Relaxed structures from a DFT study of cleavage through a sheet of interstitial O in the (111) plane of Ir (Fm-3m); 3.91 O per nm² or 1 per 4 primitive cells of the plane, neutral cell, cut between atomic planes 2.22 Å apart

They can include metastable forms, forms that only their symmetry keeps from distorting, and reference structures, such as a clean host or a free molecule. Many lattices were held, and may come from another functional. Learned potentials proposed many of the starting structures, and made any amorphous part.

A slab (28 Ir and 1 O atoms), relaxed in r2SCAN with the first 4 atoms held:
29
Lattice="5.4355 0 0 2.7177 4.7073 0 0 0 25.8" pbc="T T F"
Ir 1.359 0.784 12.907
Ir 4.077 0.784 12.907
Ir 2.718 3.138 12.907
Ir 5.436 3.138 12.907
Ir 1.359 0.782 6.305
Ir 4.077 0.784 6.303
Ir 2.72 3.139 6.305
Ir 5.434 3.139 6.305
Ir 2.718 1.569 8.466
Ir 5.436 1.569 8.466
Ir 4.077 3.923 8.472
Ir 6.795 3.922 8.466
Ir 0.001 0 10.679
Ir 2.718 0 10.679
Ir 1.359 2.353 10.671
Ir 4.077 2.354 10.679
Ir 2.717 1.57 15.136
Ir 5.437 1.57 15.136
Ir 6.795 3.921 15.136
Ir 4.077 3.923 15.157
Ir 1.359 2.353 17.3
Ir 4.077 2.358 17.35
Ir 2.722 4.705 17.35
Ir 5.432 4.705 17.35
Ir 4.077 0.784 19.496
Ir 1.359 0.75 19.588
Ir 2.748 3.155 19.588
Ir 5.407 3.155 19.588
O 1.359 2.353 20.845

A slab (28 Ir and 1 O atoms), relaxed in r2SCAN with the first 4 atoms held:
29
Lattice="5.4355 0 0 2.7177 4.7073 0 0 0 25.8" pbc="T T F"
Ir 1.359 0.784 12.907
Ir 4.077 0.784 12.907
Ir 2.718 3.138 12.907
Ir 5.436 3.138 12.907
Ir 1.357 0.783 6.303
Ir 4.079 0.783 6.303
Ir 2.718 3.14 6.303
Ir 5.436 3.138 6.304
Ir 2.718 1.569 8.459
Ir 5.436 1.57 8.467
Ir 4.078 3.922 8.467
Ir 6.793 3.922 8.467
Ir 0 0 10.672
Ir 4.078 2.354 10.679
Ir 6.794 2.354 10.679
Ir 5.436 4.706 10.679
Ir 2.718 1.569 15.137
Ir 5.436 1.574 15.137
Ir 4.081 3.92 15.137
Ir 6.79 3.92 15.137
Ir 4.079 2.354 17.334
Ir 6.793 2.354 17.334
Ir 5.436 4.705 17.334
Ir 0 0 17.372
Ir 5.436 3.138 19.505
Ir 1.326 0.765 19.576
Ir 4.11 0.765 19.576
Ir 2.718 3.177 19.576
O 2.718 1.569 20.837

A periodic cell of the crystal with a sheet of the guest (Ir28O), relaxed in r2SCAN:
{"group": "R3m", "cell": {"a": 5.435, "c": 47.623}, "sites": [["Ir", "3a", 0, 0, 0.0491], ["Ir", "3a", 0, 0, 0.2002], ["Ir", "3a", 0, 0, 0.3351], ["Ir", "3a", 0, 0, 0.4782], ["Ir", "3a", 0, 0, 0.6228], ["Ir", "3a", 0, 0, 0.7607], ["Ir", "3a", 0, 0, 0.9069], ["Ir", "9b", 0.001, 0.5005, 0.0486], ["Ir", "9b", 0.0011, 0.5006, 0.6217], ["Ir", "9b", 0.0313, 0.5156, 0.4748], ["Ir", "9b", 0.1671, 0.3341, 0.0956], ["Ir", "9b", 0.1671, 0.3343, 0.5266], ["Ir", "9b", 0.1675, 0.335, 0.6688], ["Ir", "9b", 0.17, 0.34, 0.2425], ["O", "3a", 0, 0, 0.1597]]}
